First-principles data

We ran HSE06 on Cs3BS3 (space group P21/c) and found that its magnetic moment is 0.00 μ_B/atom.
We ran PBEsol on Sc2GaAl (space group Fm-3m) and found that its ρ_calc is 4.20 g cm⁻³, its formation energy ΔE_cp relative to the most competing phases is 26 meV per atom and its electronic density of states at the Fermi level N(E_F) is 0.41 per eV per atom.
When TiNi6Ge (space group P4/mmm) is calculated with r²SCAN, the ρ_calc is 8.76 g cm⁻³, the formation energy ΔE_cp relative to the most competing phases is 2 meV per atom, the cohesive energy is 4.91 eV per atom and the electronic density of states at the Fermi level N(E_F) is 0.33 per eV per atom.
We ran r²SCAN+rVV10 on Pb2CdTeO6(11-1) surface (space group C2/c) (remark: perhaps lowered by a distortion) and found that its surface energy per unit area is 0.91 J m⁻².
When Mg4ZnO5 (space group I4/m) is calculated with r²SCAN, the elastic shear modulus is 121 GPa and the Young's modulus of elasticity is 293 GPa.
When ordered Mg0.5Hg0.25Cd0.25S (space group I-42m) is calculated with the study of doping limits (r²SCAN+rVV10, against HSE06's band edges), the n-type doping limit below the conduction band minimum is -0.01 eV, the p-type doping limit above the VBM is 0.38 eV and the minimum of the electron and hole doping limits is -0.01 eV.
We ran RPBE on full-Heusler Co2FeGa(110) surface (remark: on (110), next to Co and Fe) and found that its E_a(N2(g) dissociative adsorption, RPBE) is 1.57 eV and its N2 dissociation TS energy (RPBE) is 1.57 eV.
When Na2CuP (space group Cmcm) is calculated with DD-r²SCANH with spin-orbit coupling, the theoretical E_g is 1.40 eV.
When the neutral germanium vacancy in ordered Ge0.125Si0.875 (space group P-43m) is calculated with r²SCAN with the RPA's correction, the RPA-corrected E_vac (most electronegative element) is 4.16 eV.
We ran r²SCAN on Sc6SiS4 (space group Cmcm) and found that its elastic shear modulus is 48 GPa and its Young's modulus of elasticity is 123 GPa.
We ran r²SCAN on Tm3Mg2Al(11-20) surface (space group P-3m1) and found that its electron work function is 3.78 eV.
When the (110) facet of ThGe2 (thorium digermanide) (space group Cmmm) is calculated with PBEsol, the surface energy per unit area is 1.15 J m⁻².
When Ca2Ir3O8 (space group R-3m) is calculated with r²SCAN, the E_f is -1.62 eV per atom.
We ran r²SCAN on Ba2Fe2Ge2N (space group C2/m) and found that its compression modulus is 49 GPa.
When RbScO2 (space group P63/mmc) is calculated with an optimally tuned hybrid (PBE-based, with a spin-orbit correction), the min. direct gap minus E_g (optimally tuned hybrid DFT) is 0.50 eV.
We ran r²SCAN+rVV10 on Pb3SnTe4 (space group P4/mmm) and found that its E_f is -0.43 eV per atom.
We ran r²SCAN on Sc3Hf2N4 (space group C2/m) and found that its ρ_calc is 7.89 g cm⁻³, its formation energy ΔE_cp relative to the most competing phases is 76 meV per atom, its cohesive energy is 6.75 eV per atom and its electronic density of states at the Fermi level N(E_F) is 0.31 per eV per atom.
We ran HSE06, as a correction to r²SCAN+rVV10 on ZnAlSbTe(010) surface (space group Pmn21) (against: TiO2) and found that its ionization potential from the HSE06 hybrid functional is 5.11 eV and its electron affinity (EA) from the HSE06 hybrid functional is 2.96 eV.
When Sc5Sb4Se (space group I4/m) is calculated with r²SCAN+rVV10, the magnetic moment is 0.00 μ_B/atom.
When InO (indium monoxide) (space group I4/mmm) is calculated with HSE06, the theoretical minimum vertical gap between the valence and conduction bands is 1.64 eV and the theoretical band gap with SOC is 1.64 eV.
When NiCu8(01-13) surface (space group P-3m1) is calculated with r²SCAN, the surface energy per unit area is 1.64 J m⁻².
When Cu2GeTeS2 (space group Imm2) is calculated with r²SCANh, the theoretical E_g is 0.94 eV.
When Si12CO24 (space group P1) (no spin) is calculated with r²SCAN, the theoretical minimum vertical gap between the valence and conduction bands is 1.25 eV.
When β-Ta3Ge(110) surface is calculated with RPBE, the N adsorption energy (RPBE) is -1.45 eV.